First-principles data

r2SCAN meta-GGA predicts that Al3 C2 N1 Ti6 [Cm, monoclinic] (-2.4% (010) biaxial strain) has a lowest ω$_{opt}$(Γ) (< 0 if imaginary) of 181.4 1/cm.
DFT (PBEsol) gives Cu1 V4 Zn1 [P4/mmm, tetragonal] a lowest ω$_{opt}$(Γ) (< 0 if imaginary) of 81.95 1/cm.
optB86b-vdW gives B2 N1 P1 [P$\bar{4}$m2, tetragonal] (at p = 8 GPa) a lowest ω$_{opt}$(Γ) (< 0 if imaginary) of 408.0 1/cm.
PET-OMAD-S (machine-learned potential) gives ordered Mg$_{0.2}$Zn$_{0.8}$S [R3m, rhombohedral] (cell parameters taken from MgCd$_4$S$_5$) a lowest ω$_{opt}$(Γ) (< 0 if imaginary) of 45.35 1/cm.
PET-MAD-S 1.6 (machine-learned potential) gives Ba2 Cu2 S1 Se1 Te1 [Cm, monoclinic] (biaxially strained by +2% in the (001) plane, cell otherwise fixed) a lowest ω$_{opt}$(Γ) (< 0 if imaginary) of 42.96 1/cm.
As measured, CdS (phase not stated) has a thermal conductivity of 20 W/(m K) (along c, 300 K, impurities at least 1e16 cm-3). As measured, unstrained CdS (greenockite, P63mc) has a thermal conductivity of 14 W/(m K) (in the basal plane). As measured, unstrained CdS (hexagonal, P63mc) has a thermal conductivity of 15.9 W/(m K) (single crystal, 298 K). DFT (PBEsol) predicts that zinc-blende cadmium sulphide [F$\bar{4}$3m, cubic] (uniaxial [001] strain of +2%) has a lowest ω$_{opt}$(Γ) (< 0 if imaginary) of 229.2 1/cm, an average lattice thermal conductivity at 300 K of 15.78 W/m·K, a κ$_{ph}$(300 K) perpendicular to the c axis of 15.56 W/m·K, a κ$_L$,c(300 K) of 16.23 W/m·K and a mean phonon thermal conductivity κ$_{ph}$ at 300 K, excluding phonon-isotope scattering of 16.62 W/m·K.
rVV10 predicts that F1 H1 O1 [P2$_1$2$_1$2$_1$, orthorhombic] has a lowest ω$_{opt}$(Γ) (< 0 if imaginary) of 76.75 1/cm.
DFT (PBEsol) gives Nb1 W1 [Fd$\bar{3}$m, cubic] (-3% axial strain along [001] at fixed cross-section) a lowest ω$_{opt}$(Γ) (< 0 if imaginary) of 178.4 1/cm.
DFT (PBEsol) gives Nb2Ni3Co [R-3m] a lowest ω$_{opt}$(Γ) (< 0 if imaginary) of -38.59 1/cm.
Stillinger-Weber (force field) gives Cd3Hg2Se5 [R3m] (+1% biaxial strain in the (10-10) plane, other dimensions held) a lowest ω$_{opt}$(Γ) (< 0 if imaginary) of 31.27 1/cm.
r2SCAN meta-GGA gives As2 B3 P2 Sb1 [P3m1, trigonal] a lowest ω$_{opt}$(Γ) (< 0 if imaginary) of 47.33 1/cm.
r2SCAN meta-GGA predicts that Au3 Pt1 [C2/m, monoclinic] (biaxially strained by +2.4% in the (001) plane, cell otherwise fixed) has a lowest ω$_{opt}$(Γ) (< 0 if imaginary) of 48.36 1/cm.